Calculations on the gas-phase reaction SnMe3(NEtMe) → SnMe3 + NEtMe with PBE0-D3(BJ) yield a reactant Sn-N distance to the leaving group of 2.056 Å, an overall Wiberg-Mayer bond order between the leaving ligand and the rest of the complex of 0.78, a relaxed bond stiffness (inverse compliance) of the bond being cleaved of 241 N/m, a net Bader charge on the leaving group in the reactant of -0.57 e and a vertical bond dissociation energy, electronic energy only of 266 kJ mol⁻¹.
Calculations on the gas-phase reaction SnMe3(NCO) → SnMe3 + NCO with PBE0-D3(BJ) yield a reactant Sn-N distance to the leaving group of 2.049 Å, an overall Wiberg-Mayer bond order between the leaving ligand and the rest of the complex of 0.68, a relaxed bond stiffness (inverse compliance) of the bond being cleaved of 228 N/m, a net Bader charge on the leaving group in the reactant of -0.71 e and a vertical bond dissociation energy, electronic energy only of 424 kJ mol⁻¹.